With GGA-PBEsol, we obtain for ordered Hf0.5Ti0.5SiO4(001) surface in Immm, no. 71 (9.6 Å thick film) a surface energy of 1.32 J/m2.

With AM05, we obtain for ordered GaP0.75Sb0.25(010) surface in Cm, no. 8 (5.9 Å thick film) (remark: doubtful: it includes the strain energy of another functional's geometry) a surface energy of 0.70 J/m2.

Calculations on ScPd2In7(100) surface in I4/mmm, no. 139 (9.0 Å thick film) with SevenNet-0 (machine-learned potential) yield a surface energy of 0.53 J/m2.

With HSEsol+SOC, we obtain for the (010) surface of Zr2NiCu in P21/m (8.3 Å film) (remark: doubtful: it includes the strain energy of another functional's geometry) a surface energy of 2.08 J/m2.

With BEEF-vdW, we obtain for YCu4(001) surface in I4/mmm, no. 139 (4.4 Å thick film) (remark: doubtful: it includes the strain energy of another functional's geometry) a surface energy of 1.14 J/m2.

With MACE-MPA-0 (machine-learned potential), we obtain for La8Al2Ge(001) surface in C2/m, no. 12 (13.4 Å thick film) a surface energy of 0.81 J/m2.

Calculations on ordered Mg0.2Zn0.8Se0.8Te0.2(010) surface in Cm, no. 8 (8.2 Å thick film) with GGA-PBEsol yield a surface energy of 0.39 J/m2.

Calculations on La2Au4Ag3(001) surface in Fmmm, no. 69 (14.5 Å thick film) with HSE (remark: doubtful: it includes the strain energy of another functional's geometry) yield a surface energy of 0.83 J/m2.

With GGA-PBEsol, we obtain for LaYAgCu(110) surface in F-43m, no. 216 (5.1 Å thick film) a surface energy of 0.94 J/m2.

Calculations on ScAgSe2(001) surface in P2_12_12_1, no. 19 (6.5 Å thick film) with HSE12s (remark: doubtful: it includes the strain energy of another functional's geometry) yield a surface energy of 0.38 J/m2.

Calculations on L21 HoCu2In(110) surface (9.2 Å thick film) with MACE-MPA-0 (machine-learned potential) yield a surface energy of 1.09 J/m2.

Calculations on MoNi2(11-20) surface in P6/mmm, no. 191 (10.1 Å thick film) with GGA-PBEsol yield a surface energy of 3.01 J/m2.

Calculations on Li2NiO2(0001) surface in P-3m1, no. 164 (14.8 Å thick film) with r²SCAN yield a surface energy of 0.51 J/m2.

Calculations on the (100) surface of RbAgHgTe2 in C2/m (13.7 Å film) with r2SCAN+SOC (remark: doubtful: it includes the strain energy of another functional's geometry) yield a surface energy of 0.16 J/m2.

Calculations on ordered Rb0.5Na0.5PbAs(11-20) surface in P3m1, no. 156 (4.3 Å thick film) with AM05 (remark: doubtful: it includes the strain energy of another functional's geometry) yield a surface energy of 0.32 J/m2.

With LDA, we obtain for AgAl(001) surface in Fd-3m, no. 227 (4.0 Å thick film) a surface energy of 1.26 J/m2.

With vdW-DF3-opt2, we obtain for Ca3HfZr2N6(100) surface in C2/m, no. 12 (14.1 Å thick film) (remark: doubtful: it includes the strain energy of another functional's geometry) a surface energy of 1.20 J/m2.

Calculations on Nb2Te3(100) surface in C2/m, no. 12 (6.2 Å thick film) with LDA (remark: doubtful: it includes the strain energy of another functional's geometry) yield a surface energy of 0.25 J/m2.

Calculations on K3OBr(100) surface in P4/mbm, no. 127 (7.3 Å thick film) with HSE yield a surface energy of 0.24 J/m2.

Calculations on the (10-10) surface of Mg3PtPd2Ga3 in P-62m (12.0 Å film) with r²SCAN yield a surface energy of 1.27 J/m2.

With PET-OMat-S (machine-learned potential), we obtain for Pt2PdSn6(10-10) surface in P-3m1, no. 164 (11.8 Å thick film) a surface energy of 0.60 J/m2.

With GGA-PBEsol, we obtain for HoAu2Si2(100) surface in I4/mmm, no. 139 (4.2 Å thick film) a surface energy of 1.20 J/m2.

With HSE12s, we obtain for Mg6Ir2Ag(0001) surface in P-3m1, no. 164 (8.5 Å thick film) (remark: doubtful: it includes the strain energy of another functional's geometry) a surface energy of 1.08 J/m2.

With EAM (force field), we obtain for TiPtAuCu(100) surface in I-4m2, no. 119 (9.7 Å thick film) a surface energy of 1.59 J/m2.